Calculations on Al5Ni2Co3 in P4/mmm with DFT (PBEsol) yield a volume of 11.4 Å³ per atom.